| Compound | System | Theory | Remark | Triplet–quintet electronic energy gap, E(triplet) − E(quintet) [eV] |
|---|---|---|---|---|
| gaseous NbBr2⁻ | quintet, anion of: niobium dibromide | B2GP-PLYP-D3(BJ)//ωB97X-D3(BJ) | a ground state's spin is unsure | 0.17 |
| gaseous CoF(NH2)⁺ | quintet, cation of: amidofluorocobalt | ωB97M-V//ωB97X-D3(BJ) | the triplet is spin-contaminated, so the true gap may differ much; a ground state's spin is unsure | 0.01 |
| gaseous MoCl(NMe2) | name: chloro(dimethylamido)molybdenum | r2SCAN-D4//ωB97X-D3(BJ) | - | 0.91 |
| gaseous FeOF2 | name: difluorooxoiron | B2GP-PLYP-D3(BJ)//ωB97X-D3(BJ) | the triplet is spin-contaminated, so the true gap may differ much; spin-contaminated; an electronic state is unsure | 0.05 |
| gaseous CoCl2(SMe2)⁺ | quintet, cation of: dichloro(dimethyl sulfide)cobalt | r2SCAN-D4//ωB97X-D3(BJ) | the triplet is spin-contaminated, so the true gap may differ much; a ground state's spin is unsure | 0.24 |
| gaseous FeO(OH)⁺ | quintet, cation of: hydroxooxoiron | B2GP-PLYP-D3(BJ)//ωB97X-D3(BJ) | the triplet is spin-contaminated, so the true gap may differ much; spin-contaminated; an electronic state is unsure | 0.19 |
| gaseous IrO⁺ | quintet, cation of: iridium monoxide | r2SCAN-D4//ωB97X-D3(BJ) | the triplet is spin-contaminated, so the true gap may differ much | 0.39 |
| gaseous NbH2⁻ | quintet, anion of: niobium dihydride | PBE0-D3(BJ)//ωB97X-D3(BJ) | the triplet is spin-contaminated, so the true gap may differ much | 0.46 |
| gaseous MoCl2(OH)⁻ | quintet, anion of: dichloro(hydroxo)molybdenum | PBE0-D3(BJ)//ωB97X-D3(BJ) | - | 0.61 |
| gaseous CrOF⁻ | quintet, anion of: fluorooxochromium | B2GP-PLYP-D3(BJ)//ωB97X-D3(BJ) | - | 0.38 |
| gaseous FeO(OH)2 | name: dihydroxooxoiron | PBE0-D3(BJ)//ωB97X-D3(BJ) | - | 0.39 |
| gaseous WH2Cl⁻ | quintet, anion of: chlorodihydridotungsten | ωB97M-V//ωB97X-D3(BJ) | - | 0.49 |